{"formula": "amorphous Al2O3 with 7.2 F atoms/nm²", "case": "surface Al atom (bonded to F and 4 O, and to F of the adsorbate; 3.5 Å below the adsorbate-free surface's top heavy atom) beside reacted NF3 (split into NO (with O from the slab, with no bond to the surface) and 3 × F (on Al)), surface coverage 0.90 nm⁻²", "xc": "r2SCAN+rVV10", "remark": "one small patch, and a learned potential made the glass; the surface is metastable, as it has a lower form; other products may be lower", "r(Al-F) [angstrom]": 1.75, "smallest bonded Al–O distance [angstrom]": 1.88, "Al-O bond length (max) [angstrom]": 1.95, "r(Al_surf–F_ads) [angstrom]": 1.89}